First-principles data

Compound & System & Theory & Remark & Net spin on the atom (in its Voronoi cell) [electrons] \\
\hline
ferroelectric orthorhombic HfO$_{2}$ & Mg substitutional on Hf neighboring a Si substitutional on Hf, charge -1, spin 1/2, about C1 symmetry, nucleus: Hf with 7 O at 2.03 to 2.44 Å, 2.44 Å from the atom with the most spin & r2SCAN on HSE06 geometries & this charge is never the stable one; the electron may be partly the host's own & -0.004 \\
4H-SiC & C-on-Si antisite defect neighboring a native C interstitial, 4H polytype, charge -1, spin 1/2, on the quasi-cubic site of Si, about Cs symmetry, nucleus: C with 4 Si at 1.86 to 1.89 Å, 4.29 Å from the atom with the most spin, mean of 2 alike & r2SCAN on HSE06 geometries & - & 0.010 \\